r2SCAN molecular dynamics gives the recoil ejection of W from the surface of initially bare W(110), then modified (added H: 1.2 per nm²) (kick along the outward normal to the W atom, which has 10 W-W and 1 W-H bonds to the surface and lies 1.10 Å below the highest atom, 0.85 nm² cell at 0 K, one trajectory after a recoil of 11.1 eV) a normal component of the W kinetic energy after 16.19 fs of 9.86 eV, a normal component of the W kinetic energy after 31.59 fs of 8.34 eV, a normal component of the W kinetic energy after 49.19 fs of 6.65 eV, a normal component of the W kinetic energy after 71.19 fs of 4.67 eV, a normal component of the W kinetic energy after 95.39 fs of 3.15 eV and a normal component of the W kinetic energy after 125.19 fs of 2.02 eV.